Computed values

Q: What does DFT-HSE06 give for the complex formed by a vanadium-on-Si substitution and a native C interstitial in 4H-SiC (in its lowest form at each charge) (remark: the spin is unsure; not checked against measurements)?
A: The change in defect formation energy at -1.5% volumetric strain under hydrostatic deformation, charge state +1, Fermi level at the VBM is 273 meV, the change in defect formation energy at +1.5% volumetric strain under hydrostatic deformation, charge state +1, Fermi level at the VBM is -265 meV, the formation energy at -2% (001) biaxial strain relative to the unstrained crystal, charge state +1, Fermi level at the valence band maximum is 619 meV, the formation energy at +2% (001) biaxial strain relative to the unstrained crystal, charge state +1, Fermi level at the valence band maximum is -454 meV, the E$_{form}$(ε = -1%) − E$_{form}$(ε = 0), uniaxial σ ∥ [100], q = +1, E$_{F}$ = E$_{V}$, lowest-energy orientation is 170 meV and the E$_{form}$(ε = +1%) − E$_{form}$(ε = 0), uniaxial σ ∥ [100], q = +1, E$_{F}$ = E$_{V}$, lowest-energy orientation is -75 meV.